pristine TiN(100), N atom (in C9H24N3Zr; bonded to 2 C and Zr, and to Ti of the surface; one of 2 alike) of the adsorbed product of the step Zr(NEtMe)4 → Zr(NEtMe)3* + NEtMe*, adsorbate coverage of 0.86 per nm²
functional: PBEsol ΔSCF on r2SCAN+rVV10 geometries
remark: its lab check passed, but had no case like this; the product may have lower forms; the hole is probably overscreened in this small cell
core-level N 1s binding energy (from the Fermi level, calibrated to one measured line): 399.12 eV
core-level N 1s binding-energy shift (relative to the substrate's own line): 1.69 eV

bare β-Si3N4(0001), surface N atom (bonded to 3 Si; 0.4 Å below the adsorbate-free surface's top heavy atom; N-Si 1.73 to 1.93 Å) beside reacted MoF6 (split into F3Mo (on N) and 3 × F (on Si)), coverage 0.67 per nm²
functional: r2SCAN ΔSCF on r2SCAN+rVV10 geometries
remark: its lab check passed, but had no case like this; the surface is metastable, as it has a lower form; other products may be lower
core-level N 1s binding energy (from the vacuum level of the adsorbate-free surface, calibrated to one measured line): 402.70 eV
core-level N 1s binding-energy shift (relative to the substrate's own line): 0.06 eV
initial-state part of the N 1s shift (relative to the substrate's own line): 0.35 eV
final-state (screening) part of the N 1s shift (relative to the substrate's own line): -0.29 eV

non-crystalline HfO<sub>2</sub> confined between the (001) faces of two TiN electrodes, N atom (bonded to 4 Ti at 2.05 to 2.12 Å and 1 Hf at 2.17 Å; 2.2 Å from the defect's centre; in the electrode's outer plane) at a Ti vacancy (in the electrode's outer plane) in a stack
functional: LAK ΔSCF on r2SCAN geometries
remark: atoms' shifts narrowly missed their lab check; one small model of the interface; the stack has a lower, rebuilt form
core-level N 1s binding energy (from the Fermi level, calibrated to one measured line): 396.68 eV
core-level N 1s binding-energy shift (relative to the mean line inside the electrode without the defect): -0.38 eV

pristine Pt(111), N atom (bonded to 2 C and Hf, and to Pt of the surface; one of 2 alike) of intact adsorbed Hf(NMe2)4, adsorbate coverage of 0.94 per nm²
functional: RPBE ΔSCF on r2SCAN+rVV10 geometries
remark: its lab check passed, but had no case like this
core-level N 1s binding energy (from the Fermi level, calibrated to one measured line): 398.00 eV

hydroxylated monoclinic HfO2(001), with 7.6 bridging OH per nm², N atom (in C8H25N4Sn; bonded to H, 2 C and Sn; donating an H bond to O) of reacted Sn(NMe2)4 (turned into C8H25N4Sn (with H from the slab, on Hf and O)), coverage 0.95 per nm²
functional: HSE06 ΔSCF on r2SCAN+rVV10 geometries
remark: its lab check passed, but had no case like this; other products may be lower
core-level N 1s binding energy (from the vacuum level of the adsorbate-free surface, calibrated to one measured line): 405.02 eV

AlN(0001) with three OH and one H<sub>2</sub>O per four outermost Al atoms, one on each, N atom (in C8H26HfN4; bonded to 2 C and Hf; one of 2 alike) of reacted Hf(NMe2)4 (turned into C8H26HfN4 (with H2 from the slab, on O)), adsorbate coverage of 1.00 per nm²
functional: HSE06 ΔSCF on r2SCAN+rVV10 geometries
remark: its lab check passed, but had no case like this; the slab has an unscreened polarization field; the surface is metastable, as it has a lower form; the slab's own field lowers the top's lines by roughly 0.55 eV against the substrate's; other products may be lower
core-level N 1s binding energy (from the vacuum level of the adsorbate-free surface, calibrated to one measured line): 403.73 eV
core-level N 1s binding-energy shift (relative to the substrate's own line): 1.83 eV

bare, unpassivated (001) surface of the C54 polymorph of TiSi<sub>2</sub>, N atom (bonded to 2 C and Ta; N-C 1.45 Å, N-Ta 1.98 Å) of intact adsorbed Ta(NMe2)5, adsorbate coverage of 0.64 per nm²
functional: RPBE ΔSCF on r2SCAN+rVV10 geometries
remark: its lab check passed, but had no case like this; the thin slab distorts; the surface is metastable, as it has a lower form; at best metastable, as a reacted form is lower; the hole is probably overscreened in this small cell; a charge-transfer final state, so the main line may lie higher
core-level N 1s binding energy (from the Fermi level, calibrated to one measured line): 399.45 eV

(101) face of alpha-cristobalite SiO<sub>2</sub> carrying 4.9 hydroxyls per square nanometre as single silanols, N atom (in ClH3NSi; bonded to 2 H and Si; accepting an H bond from O, donating an H bond to O) of the adsorbed product of the step O-SiHCl2* + NH3 → O-SiHCl(NH2)* + HCl (earlier: SiHCl3 binds at O-H and loses Cl as HCl), adsorbate coverage of 0.61 per nm²
functional: HSE06 ΔSCF on r2SCAN+rVV10 geometries
remark: its lab check passed, but had no case like this; the product may have lower forms
core-level N 1s binding energy (from the vacuum level of the adsorbate-free surface, calibrated to one measured line): 405.00 eV